We ran DFT (r2SCAN) on NaLiB2C2 in P-3m1, No. 164 (m/n superlattice, m = 1, n = 1) and found that its calculated density is 2.463 g/cm³, its average nearest-neighbor distance is 1.899 angstrom, its cell parameter a is 2.774 angstrom, its c-axis length is 7.645 angstrom, its average bond length from Li to its 12 closest atoms is 2.364 angstrom and its average bond length from Na to its 12 closest atoms is 2.629 angstrom. When KInSb in C2/m is calculated with SG4 (remark: doubtful: the gap is so narrow that the bands may be crossed or inverted), the calculated bandgap energy is 0.08 eV.